{"formula": "ZrTe", "case": "(110) slab, thickness ≈ 10 Å, Se substituted for the outermost Te", "xc": "HISS", "work function [eV]": 3.55}
{"formula": "Ca₂ZnGa₆", "sg": "C2/m", "xc": "r²SCAN", "smallest interatomic separation [Å]": 2.612}
{"formula": "(010) Lu₂Pt surface", "sg": "Pnma", "case": "9.2 Å thick layer", "xc": "PBEsol", "work function [eV]": 3.36}
{"formula": "Sc₃GaO", "sg": "P6₃/mmc", "xc": "LDA", "average DOS within approximately ±0.2 eV of the Fermi level [states/eV per atom]": 1.065}
{"formula": "Mg₃Zn₂Sn", "sg": "P4/mmm", "xc": "LDA", "calculated electronic band gap [eV]": 0.00}
{"formula": "Hf2TiS5Se", "sg": "Cm", "case": "sheet, 3 layers", "xc": "PET-OMat-S+D3(BJ) (machine-learned potential)", "cleavage energy E_cl [J m⁻²]": 0.45}
{"formula": "MnCo₂Al", "sg": "P4/mmm", "case": "neutral point defect Co(Al), supercell size: 32 atoms", "xc": "r²SCAN", "average outward movement of the atoms coordinating the defect site [Å]": -0.044, "max. displacement of host atoms [Å]": 0.044}
{"formula": "LaNiP", "sg": "P6₃/mmc", "case": "point defect Pd(Ni), substituted fraction x = 1/12", "xc": "GAM", "remark": "doubtful: it includes the strain energy of another functional's geometry", "substitution energy [eV]": -0.29}
{"formula": "Tl₂PdBr₄", "sg": "P4/mmm", "case": "neutral point defect Vac(Br), supercell size: 28 atoms", "xc": "PBEsol", "total magnetization of the cell [μ_B]": 1, "maximum local spin moment [μ_B]": 0.523}
{"formula": "Hf₂SnSe₆", "case": "neutral point defect Hf(Sn) in a sheet, supercell size: 36 atoms", "xc": "HSEsol", "calculated widest gap in the density of states around E_F [eV]": 0.920, "calculated gap between the highest occupied and lowest unoccupied levels [eV]": 0.920}
{"formula": "Mg₂MoInO₆", "sg": "R3", "case": "point defect Be(Mg) (site 1 of 2), substituted fraction x = 1/8", "xc": "r²SCAN", "total magnetization of the cell [μ_B]": 4, "maximum local spin moment [μ_B]": 0.606}
{"formula": "ordered Hg₀.₅Zn₀.₅Se₀.₂₅Te₀.₇₅", "sg": "R3m", "case": "point defect As(Se), substituted fraction x = 1/4", "xc": "LDA", "remark": "doubtful: it includes the strain energy of another functional's geometry", "substitution energy [eV]": 1.21}
{"formula": "LaCuS2", "sg": "Pnma", "case": "(100) surface, 7.2 Å film", "xc": "HSE06", "surface formation energy [J m⁻²]": 0.49}
{"formula": "Ir₂ZnGa", "sg": "Fm3̄m", "case": "neutral point defect Vac(Ir), vs. pure elements, 32 atoms/cell", "xc": "MS-B86bl", "remark": "doubtful: it includes the strain energy of another functional's geometry", "ΔE_f [eV]": 0.91}
{"formula": "KBiSSe", "sg": "R3m", "xc": "r²SCAN", "electron effective mass [m0]": 0.23}
{"formula": "Fe2Pt2PdNi2", "sg": "C2/m", "case": "(001) surface, 11.7 Å film", "xc": "PBEsol", "surface formation energy [J m⁻²]": 2.42}
{"formula": "alpha-SrSiO3", "sg": "C2/c", "case": "Nb substituting for Si (site 2 of 2), 1 in 6", "xc": "PBEsol", "remark": "doubtful: two programs disagree under PBEsol", "maximum local spin moment [μ_B]": 0.386}
{"formula": "(101) AgZn₄ surface", "sg": "I4/mmm", "case": "8.2 Å thick layer", "xc": "vdW-DF", "work function [eV]": 3.64}
{"formula": "(111) Mg₃Ga surface", "sg": "Pm3̄m", "case": "7.5 Å thick layer", "xc": "r2SCAN+SOC", "average DOS within approximately ±0.2 eV of the Fermi level [states/eV per atom]": 0.346}
{"formula": "BiSbS₃", "sg": "C2/m", "xc": "rev-vdW-DF2", "remark": "doubtful", "reciprocal of the direction-averaged inverse hole effective mass [m0]": 1.905}
{"formula": "(001) YPt₄Ge surface", "sg": "Pmma", "case": "6.8 Å thick layer", "xc": "r²SCAN", "remark": "doubtful", "average DOS within approximately ±0.2 eV of the Fermi level [states/eV per atom]": 0.422}
{"formula": "HfTaNbWC₄", "sg": "Cm", "xc": "r²SCAN", "incompressibility [GPa]": 318}
{"formula": "hexagonal ScRuSi", "xc": "HSE03", "average DOS within approximately ±0.4 eV of the Fermi level [states/eV per atom]": 0.170}
{"formula": "La₂Y₄Sn₃O₂", "sg": "I4/mmm", "xc": "r²SCAN", "E_form [eV atom⁻¹]": -1.75}